* substitutional S on the Si site at the type-A CoSi2/Si(111) interface, 1.95×10¹⁴ atoms/cm²: r2SCAN (remark: a nearly equal site gives another shift; a lone dopant may differ; an idealized interface; this method failed its lab check) electron barrier height 0.39 eV, p-type Schottky barrier height 0.38 eV
* R-3m PdCoO2(01-12) on Pm-3m ScF3(110): r2SCAN+rVV10 with HSE06 band edges (remark: this method failed a lab check: a barrier's change between two metals on one substrate) n-type SBH 3.20 eV, p-type SBH 5.59 eV